formula	case	theory	remark	isotropic hyperfine parameter a(⁶⁹Ga) [MHz]	Ga-69 dipolar hyperfine constant A_dip (A∥ = A_iso + 2A_dip) [MHz]
wurtzite GaN	Mn_{Ga}-O_{N} complex, charge +1, spin 2, about Cs symmetry, nucleus: Ga with 4 N at 1.94 to 1.98 Å, 3.24 Å from the atom with the most spin	DD-PBE0 on HSE06 geometries	the isotropic part lacks core polarization	15.6	0.94